Computed values

BaAs2P (space group C2/m), Si substituting for P, 1 in 8 / PET-OMat-S (machine-learned potential) / substitution energy 0.40 eV